Computed values

PtCu3 (Pm-3m), Zn substituting for Pt, 1 in 8
functional: LDA
density of states within about 0.4 eV of the Fermi energy: 0.348 states/eV per atom

trigonal V$_{2}$S$_{2}$SeTe (P3m1, #156)
functional: PBE+D3(BJ)
density of states within about 0.4 eV of the Fermi energy: 0.590 states/eV per atom
spin polarization ratio near the Fermi energy: -23.58 %
maximum site-projected spin moment: 0.770 μ_B

In6PAs3Sb2 (Cm), Cd substituting for In (site 2 of 6), 1 in 12
functional: PBEsol
density of states within about 0.4 eV of the Fermi energy: 0.342 states/eV per atom

tetragonal AuAg$_{2}$Pt$_{3}$ (P4/mmm, #123)
functional: PBE
remark: doubtful
density of states within about 0.4 eV of the Fermi energy: 0.743 states/eV per atom

Ti4CdAlC2 (P-6m2)
functional: PBE
density of states within about 0.4 eV of the Fermi energy: 0.552 states/eV per atom

Nb4VSe8 (P63/mmc), I substituting for Se (3-fold site), 1 in 16
functional: PBEsol
density of states within about 0.4 eV of the Fermi energy: 0.330 states/eV per atom
spin polarization ratio near the Fermi energy: 34.22 %
total magnetization of the cell: 3.629 μ_B
maximum site-projected spin moment: 1.648 μ_B

tetragonal Sc$_{2}$PCl$_{3}$ (P4/mmm, #123), S$_\text{Cl}$ center (4-fold site), 8.33% S
functional: PW91
remark: doubtful
density of states within about 0.4 eV of the Fermi energy: 0.326 states/eV per atom

CoNi3Si4 (R3), Al substituting for Si (next to 1 Co, 6 Ni and 6 Si), 25% Al
functional: revPBE
remark: doubtful: the average over energy may be far from the value at the Fermi level itself, and can even change the other way
density of states within about 0.4 eV of the Fermi energy: 0.337 states/eV per atom

cubic Cu$_{3}$Mg$_{3}$As$_{4}$ (P$\bar{4}$3m, #215), Mg$_\text{Cu}$[0] center, 40-atom cell
functional: LDA
density of states within about 0.4 eV of the Fermi energy: 0.422 states/eV per atom

TaV4Cr (F-43m), Nb substituting for Ta, 1 in 4
functional: PBE
density of states within about 0.4 eV of the Fermi energy: 0.761 states/eV per atom

trigonal AuMg$_{3}$ (P$\bar{3}$c1, #165)
functional: PBE
density of states within about 0.4 eV of the Fermi energy: 0.313 states/eV per atom

rhombohedral ordered Sn$_{0.5}$Ge$_{0.25}$Si$_{0.25}$ (R3m, #160), Ga$_\text{Sn}$ center (next to 1 Si and 3 Sn), 1 in 14
functional: PW91
density of states within about 0.4 eV of the Fermi energy: 0.202 states/eV per atom